Computed values

HSE gives SnGe5Se3Te3 in Cm (remark: doubtful: it includes the strain energy of another functional's geometry) a formation energy of -0.14 eV atom⁻¹. PET-OMat-S (machine-learned potential) gives NiCr4V5 in P4/mmm a formation energy of -0.08 eV atom⁻¹. BEEF-vdW predicts that Ru8Si3Ge in Pm has a formation energy of -0.32 eV atom⁻¹. HSE gives Sr2Cu2Zn in Immm (remark: doubtful: it includes the strain energy of another functional's geometry) a formation energy of -0.09 eV atom⁻¹. PET-OMAD-S (machine-learned potential) gives Ca3PBr3 in Pm-3m a formation energy of -1.88 eV atom⁻¹. GGA-PBEsol predicts that Ir3Co5Mo8 in Fmm2 has a formation energy of -0.12 eV atom⁻¹. r2SCAN+rVV10 predicts that TiZrGeSi3 in C2 (remark: doubtful: it includes the strain energy of another functional's geometry) has a formation energy of -0.49 eV atom⁻¹. GGA-PBEsol gives Sn3Cu2 in R-3c a formation energy of 0.01 eV atom⁻¹.